* Nb$_{2}$Mn$_{3}$Co (space group P6$_{3}$/mmc, hexagonal): r²SCAN main component V$_{zz}$ of the EFG tensor at Nb 0.99 ×10²¹ V/m², asymmetry parameter η of the Nb EFG tensor 0.49, magnitude of e²qQ/h at the Nb site 7.68 MHz, maximum niobium nuclear quadrupole resonance (NQR) frequency 1.25 MHz, main component V$_{zz}$ of the EFG tensor at Mn -1.47 ×10²¹ V/m², asymmetry parameter η of the Mn EFG tensor 0.65
* Sr$_{3}$O$_{2}$(AsO$_{4}$) (space group Cmc2$_{1}$, orthorhombic): r²SCAN electron density-of-states effective mass 10 m_e, electron effective density of states (Nc) at room temperature 8.2e+20 per cm³, energy offset of the next same-spin conduction band 0.00 eV, m$_{h}$* 38 m_e, DOS effective mass m*$_{DOS}$ (holes) 17 m_e, N$_{v}$ at room temperature 1.7e+21 per cm³